DFT results

[r²SCAN with HSE06's opening] a-SiO2/mostly crystalline HfO2 interface with a 50/50 Ca/Sc mixed-oxide layer (remark: a learned potential made the glass): calculated slab Eg = 4.926 eV
[r²SCAN with HSE06's opening] amorphous SiO2/largely crystalline HfO2 with an oxide layer of 50% Ge and 50% Li, at 3.6×10¹⁴ cations/cm² (remark: a learned potential made the glass; this method failed its lab check): calculated slab Eg = 4.934 eV
[r²SCAN with HSE06's opening] amorphous SiO2/largely crystalline HfO2 with a layer of Ba-In oxide containing 50% Ba and 50% In at a coverage of 3.6×10¹⁴ cations/cm² (remark: a learned potential made the glass; this method failed its lab check): calculated slab Eg = 4.484 eV
[r²SCAN with HSE06's opening] a-SiO2/mostly crystalline HfO2 interface with a 75/25 Gd/Th mixed-oxide layer (remark: a learned potential made the glass; 4f levels left out): calculated slab Eg = 5.007 eV
[r²SCAN with HSE06's opening] a-SiO2/predominantly crystalline HfO2 with an oxide dipole layer of Sc (remark: a learned potential made the glass): calculated slab Eg = 5.103 eV
[r²SCAN with HSE06's opening] a-SiO2/mostly crystalline HfO2 interface with a 75/25 La/Rb mixed-oxide layer (remark: a learned potential made the glass): calculated slab Eg = 4.717 eV
[r²SCAN with HSE06's opening] UO_x-layered amorphous SiO2/largely crystalline HfO2 stack at a cation areal density of 10.9×10¹⁴ cm⁻² (remark: a learned potential made the glass; this method failed its lab check): calculated slab Eg = 2.730 eV
[r²SCAN with HSE06's opening] a-SiO2/mostly crystalline HfO2 interface with a 75/25 Y/Mo mixed-oxide layer (remark: a learned potential made the glass): calculated slab Eg = 3.554 eV
[r²SCAN with HSE06's opening] a-SiO2/mostly crystalline HfO2 interface with a 75/25 Ga/Y mixed-oxide layer (remark: a learned potential made the glass): calculated slab Eg = 4.943 eV
[r²SCAN with HSE06's opening] a-SiO2/mostly crystalline HfO2 interface with a 75/25 Be/Ce mixed-oxide layer (remark: a learned potential made the glass): calculated slab Eg = 2.676 eV
[r²SCAN with HSE06's opening] a-SiO2/mostly crystalline HfO2 interface with a 50/50 Al/Lu mixed-oxide layer (remark: a learned potential made the glass): calculated slab Eg = 4.948 eV
[r²SCAN with HSE06's opening] amorphous SiO2/largely crystalline HfO2 with an oxide layer of 50% Dy and 50% Li (remark: a learned potential made the glass; 4f levels left out): calculated slab Eg = 4.966 eV
[r²SCAN with HSE06's opening] a-SiO2/mostly crystalline HfO2 interface with a 50/50 Ba/Y mixed-oxide layer (remark: a learned potential made the glass): calculated slab Eg = 4.868 eV
[r²SCAN with HSE06's opening] a-SiO2/mostly crystalline HfO2 interface with a 50/50 Sr/Y mixed-oxide layer (remark: a learned potential made the glass): calculated slab Eg = 4.826 eV
[r²SCAN with HSE06's opening] a-SiO2/mostly crystalline HfO2 interface with a 75/25 Ca/In mixed-oxide layer (remark: a learned potential made the glass): calculated slab Eg = 4.506 eV
[r²SCAN with HSE06's opening] a-SiO2/mostly crystalline HfO2 interface with a 50/50 Bi/Zr mixed-oxide layer (remark: a learned potential made the glass): calculated slab Eg = 4.440 eV